Simulation summary

crystal, space group, case, method, remark, result
W, Im-3m, "ordered alloy with Ni substituting for 1 of 16 W atoms, uncharged W15Ni ordered cell, symmetry Pm-3m, pulled along [100] under uniaxial stress", RPBE, -, true tensile stress (at 15% tensile strain) 21.4 GPa
zinc blende GaAs, -, "Rh dopant on a Ga site, total magnetic moment 1 μB for q = +1 and 2 μB for q = 0", r²SCAN, "the spin is unsure; from an extrapolated curve; such barriers missed their lab check, and real ones can be far lower", classical capture barrier from the configuration-coordinate curves (electron capture at charge +1) 0.60 eV; classical capture barrier from the configuration-coordinate curves (hole capture at charge 0) 0.12 eV